4H polytype of SiC (P6₃mc) in which antimony occupies 0.781% of the silicon sites (3.8×10²⁰ dopants per cm³), periodic array of neutral dopants, site beside 4 C (hexagonal), at the undoped r2SCAN lattice, site symmetry 3m by r²SCAN (remark: not checked against measurements; another form is close in energy, and other methods may prefer it) -> stress-free strain along c 0.124 %, linear strain transverse to c on releasing the cell constraint 0.117 %, Δa/a per unit doping concentration 3.16 Å^3, computed band gap change due to dopant-induced lattice strain alone 0.000 eV
P63mc 4H-SiC with 2.78% Te occupancy of the Si sublattice (1.3×10²¹ cm⁻³), periodic array of neutral dopants, site beside 4 C (quasi-cubic), at the undoped r2SCAN lattice, site symmetry m by r²SCAN (remark: not checked against measurements; another form is close in energy, and other methods may prefer it) -> stress-free strain along c 0.697 %, linear strain transverse to c on releasing the cell constraint 0.392 %, Δa/a per unit doping concentration 3.67 Å^3, computed band gap change due to dopant-induced lattice strain alone -0.015 eV